## HfRh3 (space group Pm-3m)
revPBE results
total magnetic moment per atom: 0.00 μ_B/atom

## CsCl-type TiCo
PBE0 results
total magnetic moment per atom: 0.46 μ_B/atom

## CeCo3B2 (space group P6/mmm)
PBE+D3 results
total magnetic moment per atom: 0.00 μ_B/atom

## bcc columbium
AM05 results
total magnetic moment per atom: 0.00 μ_B/atom

## cubic Laves phase LaRh2
HSEsol results
total magnetic moment per atom: 0.00 μ_B/atom

## Pd2TiIn (space group Fm-3m)
AM05 results
total magnetic moment per atom: 0.00 μ_B/atom

## rutile manganous fluoride (space group P42/mnm)
revPBE results
remark: in its own antiferromagnetic order
total magnetic moment per atom: 0.00 μ_B/atom

## layered LiVO2
HSEsol results
remark: in its own antiferromagnetic order
total magnetic moment per atom: 0.00 μ_B/atom

## KV4O10 (space group Cmcm)
B3LYP results
total magnetic moment per atom: 0.07 μ_B/atom

## alpha-cobalt diiodide (space group P-3m1)
optB88-vdW results
remark: in its own antiferromagnetic order
total magnetic moment per atom: 0.00 μ_B/atom

## MoBr3 (space group Pmmn)
PBE+D3 results
remark: in its own antiferromagnetic order
total magnetic moment per atom: 0.00 μ_B/atom

## YbAgGe (space group P-62m)
r2SCAN+D4 results
total magnetic moment per atom: 0.14 μ_B/atom

## V5Ge3 (space group I4/mcm)
vdW-DF3-opt2 results
total magnetic moment per atom: 0.00 μ_B/atom

## cobalt dibromide (CoBr2) (space group P-3m1)
r2SCAN meta-GGA results
remark: in its own antiferromagnetic order
total magnetic moment per atom: 0.00 μ_B/atom

## FeAl (space group Pm-3m)
vdW-DF2 results
total magnetic moment per atom: 0.33 μ_B/atom

## L21 Ru2MnGe
optB86b-vdW results
remark: in its own antiferromagnetic order
total magnetic moment per atom: 0.00 μ_B/atom

## B27-titanium monoboride
r2SCAN+D4 results
total magnetic moment per atom: 0.00 μ_B/atom

## spinel cobalt(II,III) sulfide
OFR2 results
remark: in its own antiferromagnetic order
total magnetic moment per atom: 0.00 μ_B/atom

## HoRh (space group Pm-3m)
rev-vdW-DF2 results
remark: 4f moments left out
total magnetic moment per atom: 0.00 μ_B/atom

## cubic perovskite thallium manganese trichloride (space group Pm-3m)
DFT (PBE) results
remark: in its own antiferromagnetic order
total magnetic moment per atom: 0.00 μ_B/atom

## CdCl2-type NiCl2 (space group R-3m)
revPBE+D3 results
remark: D3 may have made this false; in its own antiferromagnetic order
total magnetic moment per atom: 0.00 μ_B/atom

## sphalerite-type copper monofluoride
BLYP results
total magnetic moment per atom: 0.00 μ_B/atom

## CsCl-type GdRh
B3LYP results
total magnetic moment per atom: 3.44 μ_B/atom
measured: GdRh (phase not stated): saturation moment per atom 3.3 μB (4.2 K)

## Li2EuGeS4 (space group I-42m)
LAK results
total magnetic moment per atom: 0.88 μ_B/atom